First-principles data

* HfNiAg [I4mm]: AM05 formation energy -0.3 eV/atom
* GaBiS2 [P2/c]: r²SCAN+rVV10 calculated band gap 0.0 eV